HSE predicts that the (11-20) face of trigonal ordered HgSe0.5Te0.5 [P3m1, No. 156] (film 11.2 angstroms in thickness) has a computed band-gap energy of 1.12 eV.